Simulation summary

Calculations on a Ge dopant on an Al site in tetragonal InAlP2 (P-4m2) with r2SCAN (remark: this charge state isn't settled) yield a distance from the Ge atom to its nearest neighbour, P (charge 0) of 2.44 Å, a displacement of the Ge atom from the lattice site (charge 0) of 0.07 Å, a distance from the Ge atom to its nearest neighbour, P (charge -1) of 2.51 Å and a displacement of the Ge atom from the lattice site (charge -1) of 0.20 Å.